Calculated properties

Compound, Space group, Case, Functional, Remark, Result
La₃Bi₂Te (0 0 1), Immm, 13.8 Å slab, r2SCAN, -, avg. NN distance r_NN 3.258 angstrom; extent of the slab's atomic coordinates along the surface normal 11.89 angstrom; minimum interatomic distance 3.175 angstrom
SnHfSe₃, P2₁/m, "free-standing 2D crystal, 2 ML", r²SCAN+rVV10, -, avg. NN distance r_NN 2.676 angstrom; geometric thickness (center to center of the outermost atoms) 16.02 angstrom; average spacing between adjacent layers 9.495 angstrom
PdCu₃ (1 0 0), I4/mmm, 7.4 Å slab, r2SCAN, -, avg. NN distance r_NN 2.530 angstrom; extent of the slab's atomic coordinates along the surface normal 5.606 angstrom; minimum interatomic distance 2.521 angstrom
AgFeO2, C2/c, "(001) surface, 7.4 Å film", PBEsol, -, avg. NN distance r_NN 1.924 angstrom; extent of the slab's atomic coordinates along the surface normal 5.903 angstrom; minimum interatomic distance 1.828 angstrom
wolframite nickel tungstate (0 1 0), -, 11.2 Å slab, HSE06, not the ground state, avg. NN distance r_NN 1.833 angstrom; extent of the slab's atomic coordinates along the surface normal 10.59 angstrom; minimum interatomic distance 1.748 angstrom
LaPtBi, P63mc, "(11-20) surface, 9.4 Å film", r2SCAN, -, avg. NN distance r_NN 2.815 angstrom; extent of the slab's atomic coordinates along the surface normal 8.116 angstrom; minimum interatomic distance 2.770 angstrom
trigonal bismuth trifluoride (0001), -, 7.2 Å slab, HSE06, -, avg. NN distance r_NN 2.325 angstrom; extent of the slab's atomic coordinates along the surface normal 5.841 angstrom; minimum interatomic distance 2.289 angstrom
Cs2UBr6, Fm-3m, "(111) surface, 12.7 Å film", PBEsol, -, avg. NN distance r_NN 2.979 angstrom; extent of the slab's atomic coordinates along the surface normal 9.508 angstrom; minimum interatomic distance 2.743 angstrom
In₂Ga₂AsSb₃ (112̄0), P3m1, 8.8 Å slab, r2SCAN, -, avg. NN distance r_NN 2.634 angstrom; extent of the slab's atomic coordinates along the surface normal 7.684 angstrom; minimum interatomic distance 2.440 angstrom
FeNi₅ (1 1 0), P4/mmm, 3.5 Å slab, r2SCAN, -, avg. NN distance r_NN 2.356 angstrom; extent of the slab's atomic coordinates along the surface normal 2.110 angstrom; minimum interatomic distance 2.308 angstrom
Sc5Rh6Ga, Immm, "(001) surface, 13.3 Å film", r2SCAN, -, avg. NN distance r_NN 2.658 angstrom; extent of the slab's atomic coordinates along the surface normal 11.44 angstrom; minimum interatomic distance 2.574 angstrom
Sr₂Cu₃Al₆ (101̄0), P6̄2m, 6.7 Å slab, r2SCAN, -, avg. NN distance r_NN 2.570 angstrom; extent of the slab's atomic coordinates along the surface normal 4.694 angstrom; minimum interatomic distance 2.336 angstrom
Zr₂Sn₃S₇Se₃, Cm, "free-standing 2D crystal, 1 monolayer", HSE06+D3, -, avg. NN distance r_NN 2.572 angstrom; geometric thickness (center to center of the outermost atoms) 3.314 angstrom; cell parameter a 3.697 angstrom; lattice parameter b 32.09 angstrom
CoNiAl₃ (0 1 0), Imm2, 7.3 Å slab, PBEsol, -, avg. NN distance r_NN 2.406 angstrom; extent of the slab's atomic coordinates along the surface normal 5.673 angstrom; minimum interatomic distance 2.357 angstrom
TiTaAl₂C₄ (0 1 0), C2/m, 6.2 Å slab, r2SCAN, -, avg. NN distance r_NN 2.053 angstrom; extent of the slab's atomic coordinates along the surface normal 4.921 angstrom; minimum interatomic distance 1.993 angstrom
ZrMoGe (1 0 0), Pnma, 7.0 Å slab, r2SCAN, -, avg. NN distance r_NN 2.599 angstrom; extent of the slab's atomic coordinates along the surface normal 5.755 angstrom; minimum interatomic distance 2.470 angstrom
Ga₂AlAsSe₃ (0 1 0), Cm, 7.7 Å slab, HSE06, -, avg. NN distance r_NN 2.371 angstrom; extent of the slab's atomic coordinates along the surface normal 7.629 angstrom; minimum interatomic distance 2.312 angstrom
Pd5Zn4Al, P4/mmm, "(110) surface, 6.6 Å film", r2SCAN, -, avg. NN distance r_NN 2.575 angstrom; extent of the slab's atomic coordinates along the surface normal 4.481 angstrom; minimum interatomic distance 2.518 angstrom
Mn2AsSb, P-6m2, "(11-20) surface, 3.7 Å film", r2SCAN, -, avg. NN distance r_NN 2.542 angstrom; extent of the slab's atomic coordinates along the surface normal 2.987 angstrom; minimum interatomic distance 2.487 angstrom
ScNbC₂ (112̄0), P6₃/mmc, 6.4 Å slab, r2SCAN, -, avg. NN distance r_NN 2.008 angstrom; extent of the slab's atomic coordinates along the surface normal 4.904 angstrom; minimum interatomic distance 1.585 angstrom
Ti2TaMn, P4/mmm, "(110) surface, 4.2 Å film", r2SCAN, -, avg. NN distance r_NN 2.462 angstrom; extent of the slab's atomic coordinates along the surface normal 2.022 angstrom; minimum interatomic distance 2.380 angstrom
FeCo5Zn2, I4/mmm, "(100) surface, 3.9 Å film", PBEsol, -, avg. NN distance r_NN 2.384 angstrom; extent of the slab's atomic coordinates along the surface normal 2.481 angstrom; minimum interatomic distance 2.320 angstrom
Mg₃Y₃CuSi₂ (101̄0), P6̄2m, 6.2 Å slab, r2SCAN, -, avg. NN distance r_NN 2.771 angstrom; extent of the slab's atomic coordinates along the surface normal 5.022 angstrom; minimum interatomic distance 2.685 angstrom
Au₈Cu (0 0 1), I4/mmm, 3.9 Å slab, r2SCAN, -, avg. NN distance r_NN 2.739 angstrom; extent of the slab's atomic coordinates along the surface normal 1.988 angstrom; minimum interatomic distance 2.649 angstrom